First-principles data

We ran GFN1-xTB (tight binding) on C4Ge3Si (P3m1) (remark: doubtful: it relaxed to a cell whose proportions differ from the given one's by over 8%) and found that its V/N is 19 Å3/atom.